Simulation summary

rhombohedral F₄NaP (space group R3̄m, rhombohedral) was studied in PET-MAD-S 1.6+D3(BJ) (machine-learned potential), where its formation energy equals -2.15 eV atom⁻¹.